| formula | case | functional | remark | ground-state Bader charge of Ir [e] | Bader charge of Ir with the core hole (hole charge included) [e] |
|---|---|---|---|---|---|
| Ir(111) (clean surface) | surface Ir atom (bonded to 9 Ir, and to Br of the adsorbate; level with the adsorbate-free surface's top heavy atom; one of 3 alike) beside reacted HBr (split into Br (on Ir) and H (on Ir)), adsorption density 0.98 nm⁻² | r2SCAN on r2SCAN+rVV10 geometries | other products may be lower | 0.01 | -0.14 |